{"compound": "C6H6 adlayer on Si-terminated C54-TiSi2(111)", "system": "1.82 nm² cell", "method": "optB88-vdW//rev-vdW-DF2", "remark": "not checked against measurements", "mean adsorption energy per adsorbate (negative if bound) (0.6 per nm²) [eV]": -0.57, "mean adsorption energy per adsorbate (negative if bound) (1.1 per nm²) [eV]": -0.58, "mean adsorption energy per adsorbate (negative if bound) (1.7 per nm²) [eV]": -0.60, "mean adsorption energy per adsorbate (negative if bound) (2.2 per nm²) [eV]": -0.62, "mean adsorption energy per adsorbate (negative if bound) (3.3 per nm²) [eV]": -0.41}
{"compound": "the reactant complex of the gas-phase abstraction CuCl + SiCl3 → Cu + SiCl4", "system": "doublet", "method": "ωB97X-D3(BJ)", "entropy at 298 K and 1 bar relative to the separated reactants [J/(mol K)]": -139.1, "Cu-Cl distance (additional bond between the two reactants) [Å]": 2.32, "Cu-Cl Mayer bond order (additional bond between the two reactants)": 0.45, "Cu-Si distance (additional bond between the two reactants) [Å]": 2.27, "Cu-Si Mayer bond order (additional bond between the two reactants)": 0.70, "total Hirshfeld charge on the first reactant's atoms [e]": -0.01}
{"compound": "6-cation-layer unsupported (112) slab of anatase TiO2 (space group I41/amd)", "system": "with 1 × (O replaced by 2 F) on each face per 29 Å² cell", "method": "PBEsol on r2SCAN+rVV10 geometries", "remark": "not checked against measurements", "surface energy (mean of both faces, relative to the crystal and free HF and H2O at 0 K) [J/m2]": 0.07, "energy change from the bare film (per O replaced by 2 F, taking up HF and giving off H2O, negative if favorable) [eV]": -1.469, "magnitude of the difference between its faces' vacuum levels [eV]": 0.01}
{"compound": "SiO2(101) (α-cristobalite, 4.9 single silanols/nm²)", "system": "band of the C-C stretch of CH bonded to two C (mixed with the skeletal bend at CH bonded to two C; bend of CH bonded to two C; the 4th highest in wavenumber of 4 such; one mode per cell) at the reacting site after the step O-H* + SiPh(OMe)3 → O-SiPh(OMe)2* + MeOH, 1.6 nm² cell", "method": "rev-vdW-DF2", "remark": "such values missed their lab check in r2SCAN+rVV10; the product may have lower forms", "harmonic wavenumber [cm-1]": 1023}
{"compound": "zinc-blende cadmium telluride", "system": "H diffusing interstitially, path: the lowest for long-range travel, charge +1", "method": "r2SCAN meta-GGA", "remark": "not checked against measurements", "lowest principal value of the saddle's elastic dipole less the ground state's orientation average (positive if it expands the crystal) [eV]": -6.2, "middle principal value of the saddle's elastic dipole less the ground state's orientation average (positive if it expands the crystal) [eV]": -1.4, "highest principal value of the saddle's elastic dipole less the ground state's orientation average (positive if it expands the crystal) [eV]": -1.0}
{"compound": "clean (11-20) surface of AlN", "system": "reaction NH3(g) → NH2* + H* (dissociative adsorption; NH2 goes to the Al atom and H to the N atom) at two bonded surface atoms (bare Al and bare N), 1.07 nm² cell", "method": "r2SCAN+rVV10", "length of the new N-Al bond in the product [Å]": 1.80, "length of the new H-N bond in the product [Å]": 1.02}
{"compound": "gas-phase reaction ZnH(OiPr) → ZnH + OiPr", "method": "a collision-limit estimate on CCSD(T)//PBE0-D3(BJ)", "remark": "not checked against measurements", "log10 of an upper bound on the high-pressure rate constant in s⁻¹ (200 °C)": -25.7, "log10 of an upper bound on the high-pressure rate constant in s⁻¹ (300 °C)": -18.1, "log10 of an upper bound on the high-pressure rate constant in s⁻¹ (400 °C)": -12.7}
{"compound": "MoCl5* dissociation into MoCl4* and Cl* on the Si-terminated (112) surface of tetragonal MoSi2 with 19.4 preadsorbed Mo atoms per nm²", "system": "1.24 nm² cell", "method": "harmonic transition-state theory on rev-vdW-DF2", "remark": "this method missed its lab check on clean surfaces' barriers; the surface itself rearranges; the layer rearranges into a lower form than its reference; an adsorbed state may be short-lived; it may split as it lands; the saddle has no imaginary mode on a rigid slab; may be too fast, as any rise to the separated fragments isn't counted; further bonds break past the saddle", "log10 of the forward rate constant in s⁻¹ (200 °C)": 10.8, "log10 of the forward rate constant in s⁻¹ (300 °C)": 11.2, "log10 of the forward rate constant in s⁻¹ (400 °C)": 11.4}
{"compound": "interstitial H in amorphous In-Ga-Zn oxide (In:Ga:Zn = 4:1:1)", "system": "charge +1, as a hydroxyl whose O is bonded to In at 2.16 Å, In at 2.22 Å, In at 2.23 Å, with the next O 1.75 Å from H", "method": "r2SCAN meta-GGA", "remark": "a learned potential made the glass; this method's wavenumbers just missed their lab check", "harmonic O-H stretch wavenumber [cm-1]": 3056, "O-H bond length [Å]": 1.000, "Bader charge of H [e]": 0.63}
{"compound": "HF2⁻-induced Si–H bond rupture in Si(SiH3)3-H (a molecular model of silicon) in aqueous media", "system": "3 further explicit waters, etchant at 1 mol/L, associative path", "method": "ωB97M-V/C-PCM//B3LYP-D4", "remark": "this method missed its lab check", "Gibbs energy barrier at 25 °C (largest rise from the reactants or any minimum reached first) [kJ/mol]": 92.3, "log10 of the Eyring rate per bond in s⁻¹ (25 °C, 1 mol/L of etchant)": -3.4}
{"compound": "reaction Ti(Cp)* → Ti(cyclo[CCHCHCHCH])* + H* on Si-terminated TiSi(210) (axes b < c < a)", "method": "optB88-vdW//rev-vdW-DF2", "remark": "the same calculation in rev-vdW-DF2 missed its lab check; the barrier may be too low, as DFT didn't follow the whole path", "activation barrier from the adsorbed reactant [eV]": 1.05}
{"compound": "reaction Ru(EtCp)(dmpd)* → Ru(CH3C(CH)CHC(CH2)CH3)(EtCp)* + H* on Ru(0001) precovered with 7.5 NH per nm²", "system": "1.59 nm² cell, dmpd: 2,4-dimethylpentadienyl", "method": "rev-vdW-DF2", "remark": "this method missed its lab check on clean surfaces' barriers; any barrier to entering the layer is left out", "energy of the transition state relative to the gas-phase reactant [eV]": -0.19}
{"compound": "gas-phase reaction TiCp(NMe2)3 + H2 → TiH(NMe2)3 + CpH", "method": "ωB97M(2)//PBE0-D3(BJ)", "remark": "not checked against measurements", "activation enthalpy at 298 K (one step, from separated reactants) [kJ/mol]": 210.3}
{"compound": "a-In-Zn-O (cation ratio In:Zn = 1:1)", "system": "In atom (bonded to 5 O; 2.12 Å from the defect) at an O vacancy (charge 0; the missing O was bonded to 4 In; nearest metals In at 1.9 Å, In at 2.1 Å, In at 2.2 Å, In at 2.4 Å and Zn at 3.5 Å)", "method": "r2SCAN meta-GGA", "remark": "such values missed their lab check, which had only other elements; a learned potential made the glass; it may ionize in a larger cell", "quadrupole coupling C_Q of ¹¹⁵In [MHz]": -260, "field-gradient asymmetry η": 0.15}
{"compound": "appearance of Cl⁺ from gaseous FeCl2(CO)4 under electron impact (co-products: FeCl(CO)4 + 2 e⁻)", "method": "PBE0-D3(BJ)//ωB97X-D3(BJ)", "remark": "not checked against measurements; the double hybrid and the other functionals disagree", "thermochemical threshold energy at 0 K [eV]": 15.37}
{"compound": "a-In-Zn-O (cation ratio In:Zn = 2:1)", "system": "O atom (bonded to 2 In and 2 Zn; 2.95 Å from the defect) at interstitial H (charge -1; as H on metal; nearest metals Zn at 1.7 Å, In at 1.8 Å, Zn at 3.0 Å, In at 3.2 Å and In at 3.3 Å)", "method": "LAK on r2SCAN geometries", "remark": "such values missed their lab check; a learned potential made the glass; usually not the lowest form at this charge; the sign means little, as η is near 1", "quadrupole coupling C_Q of ¹⁷O [MHz]": -1.61}
{"compound": "gaseous HMe-amd", "system": "name: N,N'-dimethylacetamidine", "method": "ωB97X-D3(BJ)", "shortest C-H bond length [Å]": 1.099, "longest C-H bond length [Å]": 1.107, "shortest C-N bond length [Å]": 1.277, "longest C-N bond length [Å]": 1.451, "C-C bond length [Å]": 1.513, "N-H bond length [Å]": 1.004}
{"compound": "Si(100)(2×1) with two F atoms per dimer (one on each Si)", "system": "etch step (*Ge)(*Si)(*SiF)SiF + HF(g) → (*Si)(*SiF)SiF2 + *GeH (HF breaking the Si-Ge back bond; Ge in place of one of the site's Si neighbours), 1.18 nm² cell", "method": "r2SCAN+rVV10", "remark": "this method missed its lab check on barriers", "activation barrier (from the adsorbed state) [eV]": 1.44, "transition-state energy (relative to the separated reactants) [eV]": 1.03, "reverse barrier [eV]": 1.69}
{"compound": "hexagonal Nb1 Rh3", "space_group": "P63/mmc", "system": "r2SCAN structure", "method": "LAK", "product ρλ of resistivity and mean free path (constant mean free path, along a) [×10⁻¹⁶ Ω m²]": 9.84, "product ρλ of resistivity and mean free path (constant mean free path, along c) [×10⁻¹⁶ Ω m²]": 8.06, "product ρλ of resistivity and mean free path (constant mean free path, from the conductivity's mean over directions) [×10⁻¹⁶ Ω m²]": 9.17}
{"compound": "V_O near the a-Al2O3/a-InGa3Zn2O8 interface", "system": "4.9 Å into the amorphous InGa3Zn2O8 from interface 1", "method": "HISS", "remark": "one site in one model; shallow levels aren't counted; a lower structure may be missing", "stable charge with the Fermi level at the VBM of amorphous InGa3Zn2O8 [e]": 2, "stable charge with the Fermi level at the CBM of amorphous InGa3Zn2O8 [e]": 0.00}
{"compound": "wurtzite GaN with 25% Sc on the cation sublattice, the Sc atoms filling neighboring basal planes in turn", "system": "stress-free, Ga36Sc12N48 cell, single domain", "method": "r2SCAN meta-GGA", "remark": "not checked against measurements", "elastic constant C11 [GPa]": 309, "elastic constant C12 [GPa]": 119, "elastic constant C13 [GPa]": 105, "elastic constant C33 [GPa]": 320, "elastic constant C44 [GPa]": 55}
{"compound": "gas-phase dissociative ionization e⁻ + GaMe(OSiH3) → Ga(OSiH3)⁺ + CH3 + 2 e⁻", "method": "PBE0-D3(BJ)//ωB97X-D3(BJ)", "remark": "not checked against measurements", "thermochemical threshold energy at 0 K [eV]": 10.36}
{"compound": "hydroxyl-covered monoclinic HfO2(-111) with OH densities of 2.3 nm⁻² (terminal) and 2.3 nm⁻² (bridging)", "system": "surface Hf atom (bonded to 6 O, and to O of the adsorbate; 1.9 Å below the adsorbate-free surface's top heavy atom) beside intact adsorbed N2O, coverage 0.76 per nm²", "method": "PBEsol ΔSCF on r2SCAN+rVV10 geometries", "remark": "its lab check passed, but had no case like this; its calibration, in a metal, may not carry over; less sure for a transition metal in a compound", "core-level Hf 4f7/2 binding energy (from the vacuum level of the adsorbate-free surface, calibrated to one measured line) [eV]": 21.19}
{"compound": "hexagonal pentatitanium trisilicide", "space_group": "P63/mcm", "system": "Si on the Ti site, site of multiplicity 6 and symmetry m2m", "method": "RPBE + dilute-defect thermodynamics with r2SCAN vibrations", "remark": "not checked against measurements", "log10 of the equilibrium concentration per lattice site at 400 °C (stoichiometric crystal)": -28.3, "log10 of the equilibrium concentration per lattice site at 400 °C (0.2 at.% excess Si)": -15.2, "log10 of the equilibrium concentration per lattice site at 400 °C (0.2 at.% excess Ti)": -36.4}